DFT results

compound; symmetry; method; mean distance from H to its nearest neighbour [Å]
monoclinic K₃ScH₆; C2/m; HSE06 hybrid DFT; 1.992